Computed values

crystal	space group	case	method	electronic density of states near the Fermi level (within about 0.4 eV) [states/eV per atom]
Ti3Pd5	P4/mmm	Be_Pd center (next to 2 Pd and 8 Ti), dopant: Be, 5%	r²SCAN	0.669
Pt2Ni2CuRu3	I4mm	-	r²SCAN-L	1.447